Q: What does r2SCAN give for Cd3GeAs2S2 in I-4m2?
A: The density is 5.11 g/cm3, the energy relative to competing phases is 11 meV atom⁻¹ and the cohesive energy of the solid is 2.80 eV atom⁻¹.

Task: estimate the r2SCAN result for Mo2Ge2C in P6_3/mmc.
Answer: density 7.89 g/cm3, cohesive energy of the solid 5.33 eV atom⁻¹ and total DOS at the Fermi energy 0.426 per eV per atom

Q: What does PBEsol give for NaPt2Al4 in R-3m?
A: The density is 7.03 g/cm3, the energy relative to competing phases is 95 meV atom⁻¹ and the total DOS at the Fermi energy is 0.35 per eV per atom.

Task: estimate the PBEsol result for Mg4Pd7Bi in P4/nmm.
Answer: density 8.70 g/cm3, energy relative to competing phases 78 meV atom⁻¹ and total DOS at the Fermi energy 0.43 per eV per atom

Q: What does r²SCAN+rVV10 give for CsAs2S3 in Pmmn?
A: The density is 3.39 g/cm3, the energy relative to competing phases is 20 meV atom⁻¹ and the cohesive energy of the solid is 3.28 eV atom⁻¹.

Q: What does r2SCAN give for Nd4SmTbTa2N8 in C2?
A: The density is 9.74 g/cm3, the energy relative to competing phases is 38 meV atom⁻¹ and the total DOS at the Fermi energy is 0.22 per eV per atom.

Task: estimate the r2SCAN result for CaSmHf8C3N7 in P2/m.
Answer: density 11.66 g/cm3, energy relative to competing phases 10 meV atom⁻¹ and total DOS at the Fermi energy 0.18 per eV per atom

Q: What does r2SCAN give for KBiO3 in Pn-3?
A: The density is 5.83 g/cm3, the energy relative to competing phases is 6 meV atom⁻¹ and the cohesive energy of the solid is 3.61 eV atom⁻¹.

Task: estimate the r2SCAN result for Zr4Si5Se3 in P4mm.
Answer: density 5.56 g/cm3, energy relative to competing phases 107 meV atom⁻¹, cohesive energy of the solid 5.43 eV atom⁻¹ and total DOS at the Fermi energy 0.29 per eV per atom

Q: What does r²SCAN+rVV10 give for CuMoO4 in P2_1/m?
A: The density is 4.84 g/cm3, the energy relative to competing phases is 42 meV atom⁻¹ and the cohesive energy of the solid is 5.24 eV atom⁻¹.

Q: What does r2SCAN give for BiCuBr4 in P-1?
A: The density is 5.27 g/cm3, the energy relative to competing phases is 26 meV atom⁻¹ and the cohesive energy of the solid is 2.57 eV atom⁻¹.

Task: estimate the r²SCAN+rVV10 result for CsZn5GaS7 in Pmn2_1.
Answer: density 4.12 g/cm3, energy relative to competing phases 68 meV atom⁻¹ and cohesive energy of the solid 3.41 eV atom⁻¹

Task: estimate the r²SCAN+rVV10 result for RbY21Ni14Si14Cl14 in R-3.
Answer: density 4.10 g/cm3, energy relative to competing phases -42 meV atom⁻¹, cohesive energy of the solid 5.28 eV atom⁻¹ and total DOS at the Fermi energy 0.26 per eV per atom

Q: What does r²SCAN+rVV10 give for Li7CuGa8S16 in P-4?
A: The density is 3.15 g/cm3, the energy relative to competing phases is 2 meV atom⁻¹ and the cohesive energy of the solid is 3.91 eV atom⁻¹.

Task: estimate the r²SCAN+rVV10 result for K3SbSe3 in P2_13.
Answer: density 3.45 g/cm3, energy relative to competing phases -94 meV atom⁻¹ and cohesive energy of the solid 3.08 eV atom⁻¹

Task: estimate the r²SCAN+rVV10 result for PbBi30TcSe40S8 in P1.
Answer: density 7.00 g/cm3

Q: What does r²SCAN+rVV10 give for LaGa3Te6 in C2/c?
A: The density is 5.67 g/cm3, the energy relative to competing phases is 32 meV atom⁻¹ and the cohesive energy of the solid is 3.57 eV atom⁻¹.

Q: What does r2SCAN give for TlHf9TaO21 in P-1?
A: The density is 9.90 g/cm3, the energy relative to competing phases is 44 meV atom⁻¹ and the cohesive energy of the solid is 7.52 eV atom⁻¹.

Task: estimate the r²SCAN+rVV10 result for Cs2In6Ge3Te14 in P-3m1.
Answer: density 5.22 g/cm3, energy relative to competing phases -9 meV atom⁻¹ and cohesive energy of the solid 3.09 eV atom⁻¹
In the lab, it shows a density of 5.3 g/cm³ (trigonal, X-ray density).

Q: What does r2SCAN give for Y2ZnF8 in I-4?
A: The density is 4.27 g/cm3, the energy relative to competing phases is 81 meV atom⁻¹ and the cohesive energy of the solid is 5.41 eV atom⁻¹.

Q: What does r2SCAN give for TcSi in Pm-3m?
A: The density is 8.18 g/cm3, the cohesive energy of the solid is 5.89 eV atom⁻¹ and the total DOS at the Fermi energy is 0.626 per eV per atom.
In experiments on TcSi (P213), the density is 7.848 g/cm³ (X-ray).

Task: estimate the r2SCAN result for ThNiSn in F-43m.
Answer: density 9.63 g/cm3, energy relative to competing phases -107 meV atom⁻¹ and cohesive energy of the solid 5.35 eV atom⁻¹

Task: estimate the r²SCAN+rVV10 result for LiSrSb in Pnma.
Answer: density 4.41 g/cm3, energy relative to competing phases -86 meV atom⁻¹ and cohesive energy of the solid 3.25 eV atom⁻¹

Q: What does r²SCAN+rVV10 give for Hg2CdTeSe2 in Cmc2_1?
A: The density is 7.20 g/cm3, the energy relative to competing phases is 43 meV atom⁻¹, the cohesive energy of the solid is 2.12 eV atom⁻¹ and the total DOS at the Fermi energy is 0.00 per eV per atom.